Crystal; Space group; Method; Heat of formation [eV atom⁻¹]
InRbCl2F2; P4/mmm, #123; r2SCAN+rVV10; -2.38